r²SCAN with semicore states predicts that a Zn atom (bonded to 5 O at 1.92 to 2.39 Å) in amorphous In-Ga-Zn-O (In:Ga:Zn = 1:1:4) (sample 5, generated by quenching, no defect introduced) (remark: such values missed their lab check; a learned potential made the glass) has a ⁶⁷Zn NMR quadrupolar coupling parameter C_Q of -27.6 MHz.